Task: estimate the PBEsol result for monoclinic ordered Ag2Si0.5Ge0.5S3 (Cm).
Answer: calculated bandgap 0.68 eV